Computed values

formula  symmetry  method  result
BaSr3Mg4  P4/mmm  r2SCAN  width of the hyperbolic region 0.00 eV; mean interband ε″ (800–2500 nm) 21
triclinic C11H15BF2  P-1  r2SCAN+rVV10  carbon 2p occupation number per atom 3.0; carbon 2p band centre (filled states only, valence band top at zero) -4.74 eV; hydrogen 1s occupation number per atom 0.7; hydrogen 1s band centre (filled states only, valence band top at zero) -5.13 eV; boron 2p occupation number per atom 1.0; boron 2p band centre (filled states only, valence band top at zero) -7.25 eV
cubic Fr2TcF6  Fm-3m  r2SCAN  saturation magnetization 0.18 T
rhombohedral Cs3Ac3PuO8  R-3m  HSE06  calculated E_g^dir 3.24 eV